Task: estimate the optPBE-vdW result for Ta4Si3P (R-3m).
Answer: density of states N(E) averaged over approximately E_F ± 0.2 eV 0.399 states/eV per atom